Computed values

When the Ga-P pair (Ga_{Si}–P_{Ge}) in zincblende SiGe in F-43m (an ordered alloy, charge 0, C3v symmetry, local vibrational mode: the highest of 4, 2-fold degenerate) is calculated with r2SCAN, the mode frequency (harmonic) is 428 cm^-1 and the harmonic vibrational frequency (64-site supercell, single k-point) is 432 cm^-1.

We ran HSE06 on the F-Sc pair (F_{O}–Sc_{Hf}) in orthorhombic hafnium oxide HfO2 in Pca2_1 (charge -1, spin 1/2, on the O site with 3 Hf at a mean 2.10 Å, about C1 symmetry, nucleus: Sc with 6 O at 2.11 to 2.36 Å and 1 F at 2.14 Å, part of the defect, 3.89 Å from the atom with the most spin) (remark: not checked against measurements; this charge is never the stable one; the electron may be partly the host's own) and found that its e²qQ/h of ⁴⁵Sc is 13.5 MHz and its quadrupole asymmetry parameter is 0.37.

We ran r²SCAN on r²SCAN+rVV10 geometries on a substrate-free ZrO2 film with a thickness of 6 cation layers, cut parallel to the (001) plane of the polar Pca21 crystal (polar axis c, 1×2 cell, with 2 × (OH⁻ added on the positive face and H⁺ added on the negative face), doped with 1 N for O and 1 F for O per 53 Å² cell, dopants in the outermost cation layer at the polarization's negative face) (remark: not checked against measurements) and found that its N dopant solution energy vs. HF and NH3 taken in and H2O expelled is 0.132 eV per N.

We ran TASK on r²SCAN geometries on AlSb (F-43m) at a substitutional O doping level of 2.7×10²⁰ cm⁻³ (Sb-site dopant fraction x = 1.56%) (periodic array of neutral dopants, at the undoped r2SCAN+rVV10 lattice, site symmetry 3m, no spin-orbit coupling) (remark: not checked against measurements) and found that its electron–dopant scattering potential (rms matrix element × cell volume) for states 1.02 Å⁻¹ apart and 0.02 eV from the band edge is 130 eV Å³.

When a C atom (in C2H5N; bonded to 2 H and N, and to Ir of the surface) of the adsorbed product of the step NMe2* → MeN=CH2* + H* (earlier: NMe2 is adsorbed alone) on clean Ir(111) (coverage 0.98 per nm²) is calculated with r²SCAN on r²SCAN+rVV10 geometries (remark: the product may have lower forms), the ground-state Bader charge of C is 0.28 e, the net Bader charge of the core-ionized carbon atom, core-hole charge included is -0.71 e and the Bader electrons gained by the adsorbate upon core-hole creation (overestimates the charge transfer) is 0.80.

We ran ωB97M-V/SMD//B3LYP-D4 on NH3-aided water attack on the Si–H bond of Si(OSiH3)(SiH3)2–H in aqueous solution, modelling the native oxide of silicon (3 further explicit waters, etchant at 1 mol/L, associative path) (remark: this method missed its lab check) and found that its ΔG‡ at 25 °C (maximum rise in G from the reactants or any prior minimum) is 67.4 kJ mol⁻¹, its common logarithm of the transition-state theory (TST) rate per bond per second in 1 molar etchant at 25 °C is 1.0 and its log10 of the bimolecular Eyring rate constant per bond (L mol⁻¹ s⁻¹, 25 °C, dilute limit) is 1.0.

When Al_i in amorphous Si2N2O (charge +1, mean over cells) is calculated with r2SCAN (remark: a learned potential made the glass; the guest binds to a flaw of the glass in some cells), the Bader charge of Al in the initial state of the migration is 2.58 e, the M_tot at the migration IS is 0.0 μB, the NN distance of Al (initial state, IS, of the migration path) is 1.79 Å and the strain energy of the glass in the initial state of migration is 7.85 eV.

When an O atom (bonded to 1 In and 2 Ga at 1.82 to 2.13 Å) (the 2nd highest in coupling of 3 such) in non-crystalline In-Ga oxide of metal composition In:Ga = 1:5 (defect-free, quenched sample 8) is calculated with LAK on r²SCAN geometries (remark: such values missed their lab check; a learned potential made the glass), the C_Q(¹⁷O) is 4.47 MHz.

We ran HSE06 ΔSCF on r²SCAN geometries on a Ga atom (neighbours O at 1.81, 1.86, 1.88 and 1.98 Å; nearest metal Ga at 2.78 Å; 2.11 Å from the defect) at an O vacancy (charge +2; the missing O was bonded to 1 In and 2 Ga; nearest metals Ga at 2.1 Å, Ga at 2.3 Å, In at 3.2 Å, In at 3.4 Å and Ga at 3.5 Å) in amorphous mixed oxide of indium, gallium and zinc in the atomic proportions 1:2:1 (remark: not checked against measurements; a learned potential made the glass; the structure isn't a minimum in HSE06; includes a lasting rearrangement of the glass; without the cell's charged background, about 0.2 eV higher per unit of positive charge) and found that its Ga 2p binding energy relative to the average for gallium in the defect-free film is 0.56 eV.

When Os substituting for Sn (Os_{Sn}) in cassiterite (SnO2) (net spin 2 μB at charge +2 and 3 μB at charge +1, in a metastable form at charge +2) is calculated with DD-r²SCAN, the ΔQ in the one-dimensional configuration coordinate diagram (+2/+1) is 1.62 amu^½ Å and the maximum atomic displacement between charge states +2 and +1 is 0.09 Å.

When the Ca-Si pair (Ca_{Al}–Si_{Al}) in wurtzite AlN in P6_3mc (charge 0, atom: Si with 4 N at 1.71 to 1.79 Å, part of the defect) is calculated with PBEsol ΔSCF on r²SCAN geometries (remark: such values missed their lab check; the frozen core may make Si's shifts 10 to 20% too large), the Si 2p XPS chemical shift vs. Si on the Al site (q = +1) is -0.67 eV.

We ran PBE0-D3(BJ)/SMD//B3LYP-D4 on SiF3-OGe(OH)3 (SiGe-oxide cluster model), Si-O bond hydrolysis (aq), H3PO4-assisted (3 further explicit waters, etchant at 1 mol/L, associative path) (remark: this method missed its lab check) and found that its G(product complex) − G(separated reactants) at 25 °C is 21.8 kJ mol⁻¹.

We ran ωB97M-V/SMD//B3LYP-D4 on the Ge–Sn oxidation reaction between HO2⁻ and the GeF3–SnH3 molecular cluster model of GeSn in aqueous solution (3 further explicit waters, etchant at 1 mol/L, multistep oxidation) (remark: this method missed its lab check) and found that its electronic energy ΔE of the prereaction complex referenced to the free reactants is 5.4 kJ mol⁻¹, its ΔE_elec of the first intermediate (adduct) vs. separated reactants is -41.5 kJ mol⁻¹, its ΔEel(separated reactants → adduct IM2) is -87.7 kJ mol⁻¹, its electronic energy of TS3 (Ge-O bond cleavage) relative to the separated reactants is -82.5 kJ mol⁻¹, its ΔE_elec of the adduct intermediate Int3 vs. separated reactants is -102.7 kJ mol⁻¹ and its electronic energy of the fourth transition state relative to the separated reactants (Sn-O forms, Ge-Sn breaks and Ge-O breaks) is -49.8 kJ/mol.

When Bi migration by the vacancy mechanism in MoN in Pnma (on Mo's site, paired with a vacancy of Mo, axes b < c < a) is calculated with RPBE on r²SCAN geometries (remark: not checked against measurements; the perfect host can distort, which makes this less sure; a structure wasn't relaxed in its final electronic state), the binding energy of the solute–vacancy pair (positive values mean binding) is 1.24 eV.

We ran DD-PBE0 on HSE06 geometries on the S-vacancy pair (S_{N}–Va_{N}) in alpha-GaN (charge +1, spin 1/2, about C1 symmetry, nucleus: Ga with 4 N at 1.94 to 1.95 Å, 5.46 Å from the atom with the most spin) and found that its ⁶⁹Ga quadrupole coupling constant is 2.94 MHz and its local spin population from Voronoi analysis is 0.006 electrons.

When a C dangling bond (backed by three Si) near the interface of SiO2 on the polar faces of 4H-SiC (0.8 Å into the 4H-SiC from interface 2, the C face, (000-1), of 4H-SiC against SiO2, total charge 0, reaction: C-H → bare C + H in a nearby bond) is calculated with HISS + transition-state theory with a kT/h prefactor (remark: one path at one site in one model; the same calculation in HSE06 missed its lab check), the common logarithm of the forward rate coefficient in s⁻¹, with zero-point correction, at 125 °C is -36.4, the common logarithm of the forward rate coefficient in s⁻¹, with zero-point correction, at 400 °C is -16.0, the base-10 logarithm of the reverse rate constant (s⁻¹) including zero-point energy at 125 °C is 10.3 and the base-10 logarithm of the reverse rate constant (s⁻¹) including zero-point energy at 400 °C is 11.6.